DFT results

PBEsol predicts that Mo in the Σ = 5 (310) symmetric tilt boundary of fcc Cu, tilt axis [001] (substituting for Cu, 2.47 solute atoms per nm²) (remark: the functionals differ on the solute's moment) has a μ(Mo solute) of 0.00 μB.